DFT results

[r2SCAN+rVV10] K2TlCuCl6 (potassium thallium copper chloride) (I4/m): magnetisation μ_0M = 0.004 T, spin polarization at the Fermi level = -57 %
[r²SCAN] LiNb5O8 (P21/c): convex hull distance ΔE_hull = 124 meV per atom, cohesive energy (E_coh) = 6.50 eV per atom, D_calc = 5.31 g/cm^3